Computed values

Q: What does DFT-LDA give for orthorhombic chromium vanadate?
A: The total magnetic moment per atom is 0.50 Bohr magnetons per atom.